Computed values

Q: What does DFT (PBEsol) give for CdSnSbCl [No. 38]?
A: The density of states N(E) averaged over approximately E$_{F}$ ± 0.2 eV is 0.299 states/eV per atom and the Fermi velocity averaged over the Fermi surface is 7.420 10⁵ m/s.

Task: estimate the DFT (r2SCAN) result for Mo$_{3}$Zr$_{2}$N$_{5}$ [No. 166].
Answer: density of states N(E) averaged over approximately E$_{F}$ ± 0.2 eV 0.459 states/eV per atom

Q: What does WC give for Ta$_{2}$CN [No. 129] (+1% biaxial strain parallel to (100))?
A: The density of states N(E) averaged over approximately E$_{F}$ ± 0.2 eV is 0.348 states/eV per atom, the total energy per atom referenced to zero strain is 4.091 meV/atom and the mean in-plane stress σ$_{∥}$ (positive = tensile) is 6.064 GPa.

Task: estimate the DFT-LDA result for C11b niobium disilicide ((001) in-plane biaxial strain of +1%, no out-of-plane cell relaxation).
Answer: density of states N(E) averaged over approximately E$_{F}$ ± 0.2 eV 0.323 states/eV per atom, Fermi velocity averaged over the Fermi surface 6.602 10⁵ m/s, total energy per atom referenced to zero strain 3.399 meV/atom and mean in-plane stress σ$_{∥}$ (positive = tensile) 4.081 GPa

Task: estimate the DFT (r2SCAN) result for quaternary Heusler MnCoNiSn [F-43m].
Answer: density of states N(E) averaged over approximately E$_{F}$ ± 0.2 eV 0.236 states/eV per atom, Fermi velocity averaged over the Fermi surface 7.392 10⁵ m/s, electron spin polarization in an energy window around E$_{F}$ 30.18 % and maximum local spin moment 3.828 Bohr magnetons

Q: What does DFT-LDA give for ruthenium (+2% biaxial strain parallel to (0001))?
A: The density of states N(E) averaged over approximately E$_{F}$ ± 0.2 eV is 0.817 states/eV per atom, the Fermi velocity averaged over the Fermi surface is 6.374 10⁵ m/s, the total energy per atom referenced to zero strain is 23.15 meV/atom and the mean in-plane stress σ$_{∥}$ (positive = tensile) is 13.43 GPa.

Q: What does DFT-LDA give for HfSnS$_{4}$ [No. 12] (remark: doubtful)?
A: The density of states N(E) averaged over approximately E$_{F}$ ± 0.2 eV is 0.112 states/eV per atom.

Task: estimate the DFT-LDA result for anti-CdI2-type silver oxide (+3% biaxial strain parallel to (0001)).
Answer: density of states N(E) averaged over approximately E$_{F}$ ± 0.2 eV 0.566 states/eV per atom, Fermi velocity averaged over the Fermi surface 4.274 10⁵ m/s, total energy per atom referenced to zero strain 5.897 meV/atom and mean in-plane stress σ$_{∥}$ (positive = tensile) 2.308 GPa

Task: estimate the DFT (PBE) result for LiCd [P4/mmm] (on the lattice of LiZn).
Answer: density of states N(E) averaged over approximately E$_{F}$ ± 0.2 eV 0.249 states/eV per atom and Fermi velocity averaged over the Fermi surface 12.23 10⁵ m/s

Q: What does DFT (r2SCAN) give for Fe$_{2}$PtPd [No. 47]?
A: The density of states N(E) averaged over approximately E$_{F}$ ± 0.2 eV is 0.592 states/eV per atom, the Fermi velocity averaged over the Fermi surface is 4.956 10⁵ m/s, the electron spin polarization in an energy window around E$_{F}$ is -53.69 % and the maximum local spin moment is 3.183 Bohr magnetons.

Q: What does RPBE give for a 2D sheet of VSnSe$_{3}$S (isotropic in-plane strain of +0.8%)?
A: The density of states N(E) averaged over approximately E$_{F}$ ± 0.2 eV is 0.430 states/eV per atom, the electron spin polarization in an energy window around E$_{F}$ is 54.81 % and the maximum local spin moment is 0.952 Bohr magnetons.

Q: What does DFT (r2SCAN) give for TaNb [No. 65] (applied [010]–[001] shear of +0.75%)?
A: The density of states N(E) averaged over approximately E$_{F}$ ± 0.2 eV is 1.343 states/eV per atom, the Fermi velocity averaged over the Fermi surface is 5.541 10⁵ m/s, the total energy per atom referenced to zero strain is 0.181 meV/atom and the shearing stress is 0.450 GPa.